DFT results

compound	symmetry	theory	result
Cs3HgF6	P2_1/c	r2SCAN meta-GGA	mean Bader charge (Cs) 0.92 e; mean Bader charge (Hg) 1.58 e; mean Bader charge (F) -0.73 e
NiIr2O6	P4_2/mnm	r2SCAN+U	mean Bader charge (Ni) 1.43 e; mean Bader charge (Ir) 2.06 e; mean Bader charge (O) -0.93 e
CaYGa3	Cmcm	r2SCAN meta-GGA	mean Bader charge (Ca) 1.34 e; mean Bader charge (Y) 1.66 e; mean Bader charge (Ga) -1.00 e
NaTl2YCl6	P21/c	r2SCAN+rVV10	mean Bader charge (Na) 0.88 e; mean Bader charge (Tl) 0.77 e; mean Bader charge (Y) 2.18 e; mean Bader charge (Cl) -0.77 e
Y3Ag3ZrSe8	R-3m	r2SCAN+rVV10	mean Bader charge (Ag) 0.44 e; mean Bader charge (Y) 1.95 e; mean Bader charge (Zr) 2.10 e; mean Bader charge (Se) -1.16 e
KSnSb	P6_3mc	r2SCAN+rVV10	mean Bader charge (K) 0.76 e; mean Bader charge (Sn) -0.03 e; mean Bader charge (Sb) -0.73 e
Sr3Pt2Sn2	Pbcm	r2SCAN meta-GGA	mean Bader charge (Sr) 1.35 e; mean Bader charge (Pt) -1.40 e; mean Bader charge (Sn) -0.62 e
HfNb2Ge2	P4/mbm	r2SCAN meta-GGA	mean Bader charge (Hf) 1.17 e; mean Bader charge (Nb) 0.67 e; mean Bader charge (Ge) -1.26 e
Mn3Fe2	P4_132	r2SCAN meta-GGA	mean Bader charge (Mn) 0.25 e; mean Bader charge (Fe) -0.38 e
Nb6Rh5Ir	Immm	r2SCAN meta-GGA	mean Bader charge (Nb) 1.07 e; mean Bader charge (Rh) -1.00 e; mean Bader charge (Ir) -1.40 e
Ti2MoFe5B2	P4/mbm	r2SCAN meta-GGA	mean Bader charge (Ti) 1.49 e; mean Bader charge (Mo) 0.31 e; mean Bader charge (Fe) -0.38 e; mean Bader charge (B) -0.70 e
FeNi5Pt2	I4/mmm	r2SCAN meta-GGA	mean Bader charge (Fe) 0.53 e; mean Bader charge (Ni) 0.06 e; mean Bader charge (Pt) -0.41 e
Y2MgZn	P4/mmm	r2SCAN meta-GGA	mean Bader charge (Y) 1.25 e; mean Bader charge (Mg) -0.74 e; mean Bader charge (Zn) -1.76 e
RbMgUCl6	P-31c	r2SCAN+U	mean Bader charge (Rb) 0.90 e; mean Bader charge (Mg) 1.75 e; mean Bader charge (U) 2.14 e; mean Bader charge (Cl) -0.80 e
Sr3PtO6	R-3	r2SCAN meta-GGA	mean Bader charge (Sr) 1.61 e; mean Bader charge (Pt) 1.97 e; mean Bader charge (O) -1.13 e
La2RhAu3Zn4	P-4m2	r2SCAN meta-GGA	mean Bader charge (La) 1.65 e; mean Bader charge (Rh) -0.66 e; mean Bader charge (Au) -1.15 e; mean Bader charge (Zn) 0.20 e
Rb3CePr2Se6	C2/m	r2SCAN+rVV10	mean Bader charge (Rb) 0.79 e; mean Bader charge (Ce) 1.82 e; mean Bader charge (Pr) 1.90 e; mean Bader charge (Se) -1.33 e
MnNiAs	F-43m	r2SCAN meta-GGA	mean Bader charge (Mn) 0.88 e; mean Bader charge (Ni) -0.34 e; mean Bader charge (As) -0.54 e
Sr8CuGa2	C2/m	r2SCAN meta-GGA	mean Bader charge (Sr) 1.02 e; mean Bader charge (Cu) -2.58 e; mean Bader charge (Ga) -2.79 e
Hf3VIr12	P4/mmm	r2SCAN meta-GGA	mean Bader charge (Hf) 1.90 e; mean Bader charge (V) 1.42 e; mean Bader charge (Ir) -0.59 e
Ca(PF6)F	P-1	r2SCAN meta-GGA	mean Bader charge (Ca) 1.73 e; mean Bader charge (P) 4.01 e; mean Bader charge (F) -0.82 e
MnCrF5	C2/c	r2SCAN+U	mean Bader charge (Mn) 1.70 e; mean Bader charge (Cr) 2.08 e; mean Bader charge (F) -0.76 e
HgZnSe2	Pna2_1	r2SCAN+rVV10	mean Bader charge (Hg) 0.44 e; mean Bader charge (Zn) 0.83 e; mean Bader charge (Se) -0.64 e
K3LiPa3Se8	R-3m	r2SCAN+rVV10	mean Bader charge (K) 0.81 e; mean Bader charge (Li) 0.91 e; mean Bader charge (Pa) 2.10 e; mean Bader charge (Se) -1.21 e